{"compound": "Sr2HfO4", "space_group": "Cmce", "method": "r2SCAN meta-GGA", "calculated density [g/cc]": 6.54, "signed distance to the hull of all other phases (positive above) [meV atom⁻¹]": 17}
{"compound": "Cs₂CdIBr₃", "space_group": "P2₁/m", "method": "HSE06 hybrid DFT", "calculated lowest direct bandgap [eV]": 4.36}
{"compound": "HgMo₆Se₆S₂", "space_group": "R-3", "method": "r2SCAN meta-GGA", "formation energy [eV per atom]": -0.60}
{"compound": "TlInS2", "space_group": "I-4m2", "method": "r2SCAN meta-GGA", "signed distance to the hull of all other phases (positive above) [meV atom⁻¹]": 32}